When a rhenium atom occupying a silicon lattice site in 4H-silicon carbide (4H polytype, charge +1, spin 1, on the quasi-cubic site of Si, about C3v symmetry, nucleus: Si with 4 C at 1.87 to 1.91 Å, 3.09 Å from the atom with the most spin, mean of 3 alike) is calculated with r2SCAN on HSE06 geometries, the Voronoi spin population of the atom is 0.024 electrons.